crystal, space group, system, method, remark, formation energy from the elements [eV/atom]
AuNiPdSb, P3m1, -, DFT (LDA), doubtful: it includes the strain energy of another functional's geometry, 0.09
RuPtS4, Cmmm, -, DFT (PBEsol), -, -0.21
tantalum zirconium carbide TaZrC, "P3m1, No. 156", -, DFT (PBE), -, -0.57
gallium aluminum tin oxide Ga2Al2SnO8, "C2/m, No. 12", -, DFT (r2SCAN), -, -2.48
ordered GaSe0.875S0.125, "P3m1, No. 156", -, PBE+D3(BJ), -, -0.58
manganese tin tantalum oxide MnSnTa2O8, "C2/m, No. 12", FM ordering, DFT (PBEsol), -, -2.21
BiTlTeSe, "P4/mmm, No. 123", -, DFT (PBE), -, -0.21
SnCd2Se2Te, Immm, -, MACE-MPA-0 (machine-learned potential), -, -0.41